First-principles data

huttonite (ThSiO4) by r2SCAN, of the electrons alone, at long wavelengths → linear birefringence 0.017, refractive index 1.946; vs experiment: refractive index 1.9 (huttonite (monazite type), single crystal, at 589 nm, mean index, natural mineral)
α-cristobalite SiO2 (space group P4_12_12), sodium at an interstitial site by the study of a defect (r2SCAN, against HSE06's band edges, with one trapped carrier's self-interaction removed) → ΔH_f of the defect at E_F = E_VBM + E_g/2 in its most favorable growth limit -0.75 eV, formation energy of the interstitial with the Fermi level at midgap, referenced to the pure element -1.72 eV
La3 Sn4(114) surface (space group Cmcm) by r2SCAN meta-GGA → WF 3.46 eV
Bi17 In6 O36 Sb1(110) surface (space group P1) by r2SCAN meta-GGA → surface formation energy 0.33 J/m²
Al1 Ba1 In1 Se4 (space group P4/nbm) by DD-RSH-CAM with spin-orbit coupling → calculated minimum direct energy gap less the fundamental gap with the dielectric-dependent range-separated hybrid DD-RSH-CAM 0.36 eV
sulvanite-type Cu3VTe4 (space group P-43m) by an optimally tuned hybrid (PBE-based, with a spin-orbit correction) → calculated difference between the minimum direct gap and the fundamental gap with the optimally tuned hybrid functional 0.31 eV
B1 Hf3 N3 Zr1 (space group Pm-3m) by r2SCAN meta-GGA → bulk modulus B_0 246 GPa
padmaite (BiPdSe), (210)-oriented surface by RPBE → surface formation energy 0.40 J/m²
Hg4 Mg1 Te5 (space group I-4) by the study of doping limits (r2SCAN+rVV10, against HSE06's band edges) → p-type pinning energy relative to the VBM -0.08 eV, E_C − E_F at the n-type doping limit -0.27 eV, lesser of the p-type doping limit above E_V and the n-type doping limit below E_C -0.27 eV
Pd1 Ru1 Sc2 (space group P4/mmm) by r2SCAN meta-GGA → minimum site-exchange energy of two unlike atoms 0.59 eV
Mg6Se5S (space group C2/m) by DD-RSH-CAM with spin-orbit coupling → calculated bandgap energy 3.12 eV
Cr8 O48 Rh1 Sc7 Te8 (space group P-1) by r2SCAN+U → mass per unit volume 5.44 g cm⁻³, energy relative to competing phases 30 meV/atom
Nb2AlB6 (space group P6/mmm), (0001) surface by RPA, on RPBE's structures → RPA adsorption energy of CO -0.21 eV
Mg5 Se1 Te4 (space group P3m1) by evGW0 → calculated bandgap energy 3.73 eV
N2 Sc1 Ta1 (space group P6_3/mmc) by HSE06 hybrid DFT → calculated bandgap energy 0.19 eV
Ni6 Sb5 Sm3(011) surface (space group Pmmn) by the study of adsorption in HSE06 (starting from r2SCAN's structures) → OH adsorption energy (HSE06) -1.10 eV, adsorption energy E_ads of Cl at the HSE06 level -1.75 eV, HSE06 adsorption energy of Cl relative to that of OH -0.652 eV